First-principles data

Task: estimate the HSE06 + spin-orbit coupling result for n-type conduction in monoclinic BaAuSe<sub>3</sub> (barium gold selenide) [P2<sub>1</sub>/m, #11].
Answer: thermoelectric power at 600 K and a carrier density of 1e+18 cm⁻³ -1 μV K⁻¹, thermoelectric power at 600 K and a carrier density of 1e+19 cm⁻³ -1 μV K⁻¹, thermoelectric power at 600 K and a carrier density of 1e+20 cm⁻³ 0 μV K⁻¹ and thermoelectric power at 600 K and a carrier density of 1e+21 cm⁻³ 3 μV K⁻¹

Task: estimate the HSE06 + spin-orbit coupling result for n-type conduction in tetragonal TaSiAs [P4/nmm, #129].
Answer: thermoelectric power at 600 K and a carrier density of 1e+18 cm⁻³ 2 μV K⁻¹, thermoelectric power at 600 K and a carrier density of 1e+19 cm⁻³ 1 μV K⁻¹, thermoelectric power at 600 K and a carrier density of 1e+20 cm⁻³ 0 μV K⁻¹ and thermoelectric power at 600 K and a carrier density of 1e+21 cm⁻³ -16 μV K⁻¹

Q: What does HSE06 + spin-orbit coupling give for holes in SrGa2B2O7 [Cmcm]?
A: The thermoelectric power at 600 K and a carrier density of 1e+18 cm⁻³ is 823 μV K⁻¹, the thermoelectric power at 600 K and a carrier density of 1e+19 cm⁻³ is 625 μV K⁻¹, the thermoelectric power at 600 K and a carrier density of 1e+20 cm⁻³ is 427 μV K⁻¹ and the thermoelectric power at 600 K and a carrier density of 1e+21 cm⁻³ is 231 μV K⁻¹.

Q: What does r²SCAN + spin-orbit coupling give for holes in Zn3In2S6 [P3m1] (remark: The undoped crystal's own electrons and holes change the coefficient by 10 μV/K or more up to 10¹⁹ per cm³ at 600 K and up to 10¹⁹ at 900 K, and the second set's often at heavier doping and lower temperature too. Those values, of which some even have their sign reversed, hang on the gap, and on giving electrons and holes the same relaxation time. r2SCAN usually makes a gap too narrow. HSE06 gives these bands a gap of 0.74 eV)?
A: The thermoelectric power at 600 K and a carrier density of 1e+18 cm⁻³ is -49 μV K⁻¹, the thermoelectric power at 600 K and a carrier density of 1e+19 cm⁻³ is 349 μV K⁻¹, the thermoelectric power at 600 K and a carrier density of 1e+20 cm⁻³ is 203 μV K⁻¹ and the thermoelectric power at 600 K and a carrier density of 1e+21 cm⁻³ is 27 μV K⁻¹.

Task: estimate the HSE06 + spin-orbit coupling result for n-type conduction in monoclinic guanidinium tribromocadmate [C2/c, #15].
Answer: thermoelectric power at 600 K and a carrier density of 1e+18 cm⁻³ -484 μV K⁻¹, thermoelectric power at 600 K and a carrier density of 1e+19 cm⁻³ -289 μV K⁻¹ and thermoelectric power at 600 K and a carrier density of 1e+20 cm⁻³ -118 μV K⁻¹

Task: estimate the r²SCAN + spin-orbit coupling result for n-type conduction in rhombohedral Mg<sub>3</sub>Si<sub>9</sub>B<sub>36</sub>C [R3m, #160].
Answer: thermoelectric power at 600 K and a carrier density of 1e+18 cm⁻³ -578 μV K⁻¹, thermoelectric power at 600 K and a carrier density of 1e+19 cm⁻³ -380 μV K⁻¹, thermoelectric power at 600 K and a carrier density of 1e+20 cm⁻³ -194 μV K⁻¹ and thermoelectric power at 600 K and a carrier density of 1e+21 cm⁻³ -63 μV K⁻¹

Task: estimate the r²SCAN + spin-orbit coupling result for p-type carriers in orthorhombic CuScTiS<sub>4</sub> (copper scandium titanium sulfide) [Imma, #74] (remark: The undoped crystal's own electrons and holes change the coefficient by 10 μV/K or more up to 10²⁰ per cm³ at 300 K, up to 10²⁰ at 600 K and up to 10²⁰ at 900 K, and the second set's often at heavier doping and lower temperature too. Those values hang on the overlap, and on giving electrons and holes the same relaxation time. r2SCAN can close a real gap. HSE06 gives these bands a gap of 0.34 eV).
Answer: thermoelectric power at 600 K and a carrier density of 1e+18 cm⁻³ 34 μV K⁻¹, thermoelectric power at 600 K and a carrier density of 1e+19 cm⁻³ 42 μV K⁻¹, thermoelectric power at 600 K and a carrier density of 1e+20 cm⁻³ 105 μV K⁻¹ and thermoelectric power at 600 K and a carrier density of 1e+21 cm⁻³ 83 μV K⁻¹

Q: What does HSE06 + spin-orbit coupling give for n-type conduction in monoclinic ordered RuAs<sub>1.5</sub>P<sub>0.5</sub> [Pm, #6]?
A: The thermoelectric power at 600 K and a carrier density of 1e+18 cm⁻³ is -595 μV K⁻¹, the thermoelectric power at 600 K and a carrier density of 1e+19 cm⁻³ is -398 μV K⁻¹, the thermoelectric power at 600 K and a carrier density of 1e+20 cm⁻³ is -210 μV K⁻¹ and the thermoelectric power at 600 K and a carrier density of 1e+21 cm⁻³ is -73 μV K⁻¹.

Task: estimate the r²SCAN + spin-orbit coupling result for p-type carriers in tetragonal La-Mg-Sn compound LaMgSn<sub>2</sub> [I-42m, #121] (remark: The undoped crystal's own electrons and holes change the coefficient by 10 μV/K or more up to 10²¹ per cm³ at 300 K, up to 10²¹ at 600 K and up to 10²¹ at 900 K, and the second set's often at heavier doping and lower temperature too. Those values hang on the overlap, and on giving electrons and holes the same relaxation time. r2SCAN can close a real gap. HSE06 gives these bands no gap).
Answer: thermoelectric power at 600 K and a carrier density of 1e+18 cm⁻³ 9 μV K⁻¹, thermoelectric power at 600 K and a carrier density of 1e+19 cm⁻³ 9 μV K⁻¹, thermoelectric power at 600 K and a carrier density of 1e+20 cm⁻³ 11 μV K⁻¹ and thermoelectric power at 600 K and a carrier density of 1e+21 cm⁻³ 25 μV K⁻¹

Task: estimate the HSE06 + spin-orbit coupling result for n-type conduction in monoclinic thallium tetrafluoroaluminate [C2/c, #15].
Answer: thermoelectric power at 600 K and a carrier density of 1e+18 cm⁻³ -678 μV K⁻¹, thermoelectric power at 600 K and a carrier density of 1e+19 cm⁻³ -480 μV K⁻¹, thermoelectric power at 600 K and a carrier density of 1e+20 cm⁻³ -283 μV K⁻¹ and thermoelectric power at 600 K and a carrier density of 1e+21 cm⁻³ -105 μV K⁻¹

Q: What does r²SCAN + spin-orbit coupling give for holes in Ag3PS4 [Pmn21]?
A: The thermoelectric power at 600 K and a carrier density of 1e+18 cm⁻³ is 617 μV K⁻¹, the thermoelectric power at 600 K and a carrier density of 1e+19 cm⁻³ is 420 μV K⁻¹, the thermoelectric power at 600 K and a carrier density of 1e+20 cm⁻³ is 230 μV K⁻¹ and the thermoelectric power at 600 K and a carrier density of 1e+21 cm⁻³ is 88 μV K⁻¹.

Task: estimate the HSE06 + spin-orbit coupling result for p-type carriers in cubic potassium hydride [Fm-3m, #225].
Answer: thermoelectric power at 600 K and a carrier density of 1e+18 cm⁻³ 858 μV K⁻¹, thermoelectric power at 600 K and a carrier density of 1e+19 cm⁻³ 659 μV K⁻¹, thermoelectric power at 600 K and a carrier density of 1e+20 cm⁻³ 461 μV K⁻¹ and thermoelectric power at 600 K and a carrier density of 1e+21 cm⁻³ 266 μV K⁻¹

Q: What does HSE06 + spin-orbit coupling give for electrons in Ba(BF4)(PF6) [P-62m]?
A: The thermoelectric power at 600 K and a carrier density of 1e+18 cm⁻³ is -522 μV K⁻¹, the thermoelectric power at 600 K and a carrier density of 1e+19 cm⁻³ is -326 μV K⁻¹ and the thermoelectric power at 600 K and a carrier density of 1e+20 cm⁻³ is -147 μV K⁻¹.

Q: What does HSE06 + spin-orbit coupling give for n-type conduction in tetragonal Ba<sub>3</sub>Bi<sub>2</sub>O<sub>6</sub> (barium bismuth oxide) [I4/mmm, #139]?
A: The thermoelectric power at 600 K and a carrier density of 1e+18 cm⁻³ is -670 μV K⁻¹, the thermoelectric power at 600 K and a carrier density of 1e+19 cm⁻³ is -472 μV K⁻¹, the thermoelectric power at 600 K and a carrier density of 1e+20 cm⁻³ is -274 μV K⁻¹ and the thermoelectric power at 600 K and a carrier density of 1e+21 cm⁻³ is -80 μV K⁻¹.

Q: What does HSE06 + spin-orbit coupling give for n-type conduction in monoclinic K<sub>3</sub>Sb<sub>2</sub>(NO<sub>3</sub>)<sub>2</sub>F<sub>7</sub> [C2/m, #12]?
A: The thermoelectric power at 600 K and a carrier density of 1e+18 cm⁻³ is -725 μV K⁻¹, the thermoelectric power at 600 K and a carrier density of 1e+19 cm⁻³ is -527 μV K⁻¹, the thermoelectric power at 600 K and a carrier density of 1e+20 cm⁻³ is -327 μV K⁻¹ and the thermoelectric power at 600 K and a carrier density of 1e+21 cm⁻³ is -114 μV K⁻¹.

Task: estimate the r²SCAN + spin-orbit coupling result for p-type carriers in cubic ordered Cd<sub>0.25</sub>Zn<sub>0.75</sub>S [P-43m, #215].
Answer: thermoelectric power at 600 K and a carrier density of 1e+18 cm⁻³ 700 μV K⁻¹, thermoelectric power at 600 K and a carrier density of 1e+19 cm⁻³ 502 μV K⁻¹, thermoelectric power at 600 K and a carrier density of 1e+20 cm⁻³ 307 μV K⁻¹ and thermoelectric power at 600 K and a carrier density of 1e+21 cm⁻³ 130 μV K⁻¹

Q: What does r²SCAN + spin-orbit coupling give for electrons in CsGaHP3O10 [C2]?
A: The thermoelectric power at 600 K and a carrier density of 1e+18 cm⁻³ is -493 μV K⁻¹, the thermoelectric power at 600 K and a carrier density of 1e+19 cm⁻³ is -297 μV K⁻¹ and the thermoelectric power at 600 K and a carrier density of 1e+20 cm⁻³ is -123 μV K⁻¹.

Task: estimate the HSE06 + spin-orbit coupling result for holes in In3SbS6 [P21/m].
Answer: thermoelectric power at 600 K and a carrier density of 1e+18 cm⁻³ 704 μV K⁻¹, thermoelectric power at 600 K and a carrier density of 1e+19 cm⁻³ 506 μV K⁻¹, thermoelectric power at 600 K and a carrier density of 1e+20 cm⁻³ 309 μV K⁻¹ and thermoelectric power at 600 K and a carrier density of 1e+21 cm⁻³ 125 μV K⁻¹

Q: What does r²SCAN + spin-orbit coupling give for n-type conduction in tetragonal ScTiTaO<sub>6</sub> (scandium titanium tantalum oxide) [P4<sub>2</sub>nm, #102]?
A: The thermoelectric power at 600 K and a carrier density of 1e+18 cm⁻³ is -764 μV K⁻¹, the thermoelectric power at 600 K and a carrier density of 1e+19 cm⁻³ is -565 μV K⁻¹, the thermoelectric power at 600 K and a carrier density of 1e+20 cm⁻³ is -367 μV K⁻¹ and the thermoelectric power at 600 K and a carrier density of 1e+21 cm⁻³ is -174 μV K⁻¹.

Task: estimate the HSE06 + spin-orbit coupling result for p-type carriers in triclinic Pb<sub>2</sub>AuI<sub>7</sub> (lead gold iodide) [P-1, #2].
Answer: thermoelectric power at 600 K and a carrier density of 1e+18 cm⁻³ 700 μV K⁻¹, thermoelectric power at 600 K and a carrier density of 1e+19 cm⁻³ 502 μV K⁻¹, thermoelectric power at 600 K and a carrier density of 1e+20 cm⁻³ 306 μV K⁻¹ and thermoelectric power at 600 K and a carrier density of 1e+21 cm⁻³ 130 μV K⁻¹

Q: What does HSE06 + spin-orbit coupling give for p-type carriers in tetragonal Ag<sub>3</sub>CuS<sub>2</sub> (silver copper sulfide) [I4<sub>1</sub>/a, #88]?
A: The thermoelectric power at 600 K and a carrier density of 1e+18 cm⁻³ is 765 μV K⁻¹, the thermoelectric power at 600 K and a carrier density of 1e+19 cm⁻³ is 566 μV K⁻¹, the thermoelectric power at 600 K and a carrier density of 1e+20 cm⁻³ is 368 μV K⁻¹ and the thermoelectric power at 600 K and a carrier density of 1e+21 cm⁻³ is 170 μV K⁻¹.

Task: estimate the r²SCAN + spin-orbit coupling result for n-type conduction in monoclinic Ca<sub>2</sub>Bi<sub>2</sub>O<sub>2</sub>Se<sub>3</sub> [C2/m, #12] (remark: The undoped crystal's own electrons and holes change the coefficient by 10 μV/K or more up to 10¹⁹ per cm³ at 900 K, and the second set's often at heavier doping and lower temperature too. Those values hang on the gap, and on giving electrons and holes the same relaxation time. r2SCAN usually makes a gap too narrow. HSE06 gives these bands a gap of 0.97 eV).
Answer: thermoelectric power at 600 K and a carrier density of 1e+18 cm⁻³ -663 μV K⁻¹, thermoelectric power at 600 K and a carrier density of 1e+19 cm⁻³ -468 μV K⁻¹, thermoelectric power at 600 K and a carrier density of 1e+20 cm⁻³ -276 μV K⁻¹ and thermoelectric power at 600 K and a carrier density of 1e+21 cm⁻³ -110 μV K⁻¹

Q: What does r²SCAN + spin-orbit coupling give for p-type carriers in monoclinic Sr<sub>3</sub>Ga<sub>2</sub>P<sub>4</sub> (strontium gallium phosphide) [C2/c, #15]?
A: The thermoelectric power at 600 K and a carrier density of 1e+18 cm⁻³ is 504 μV K⁻¹, the thermoelectric power at 600 K and a carrier density of 1e+19 cm⁻³ is 310 μV K⁻¹, the thermoelectric power at 600 K and a carrier density of 1e+20 cm⁻³ is 140 μV K⁻¹ and the thermoelectric power at 600 K and a carrier density of 1e+21 cm⁻³ is 56 μV K⁻¹.

Task: estimate the HSE06 + spin-orbit coupling result for n-type conduction in rhombohedral boron subphosphide [R-3m, #166].
Answer: thermoelectric power at 600 K and a carrier density of 1e+18 cm⁻³ -576 μV K⁻¹, thermoelectric power at 600 K and a carrier density of 1e+19 cm⁻³ -379 μV K⁻¹, thermoelectric power at 600 K and a carrier density of 1e+20 cm⁻³ -191 μV K⁻¹ and thermoelectric power at 600 K and a carrier density of 1e+21 cm⁻³ -64 μV K⁻¹